| compound | space group | system | theory | remark | A_iso(¹¹⁵In) [MHz] | anisotropic ¹¹⁵In hyperfine interaction constant b (A∥ = a + 2b) [MHz] |
|---|---|---|---|---|---|---|
| zinc-blende InP | F-43m | Sn on In's site next to a vacancy of P, charge +1, spin 1/2, about Cs symmetry, nucleus: In with 4 P at 2.55 to 2.58 Å, 4.22 Å from the atom with the most spin, mean of 2 alike | PBEsol on HSE06 geometries | this charge is never the stable one; the isotropic part lacks core polarization | 85.7 | 4.88 |